{"formula": "hydroxylated α-Al2O3(0001), with 5.1 terminal OH and 5.1 bridging OH per nm²", "case": "recoil ejection of OH from the surface, OH recoiling as a unit along the outward normal, bound to the surface by 1 O–Al bond, its O initially 0.61 Å below the uppermost atom, 1.37 nm² supercell at 0 K", "xc": "r2SCAN molecular dynamics", "remark": "not checked against measurements", "outward translational energy of desorbed OH (estimated, 6.835 eV recoil) [eV]": 0.16, "outward translational energy of desorbed OH (estimated, 8.589 eV recoil) [eV]": 2.19}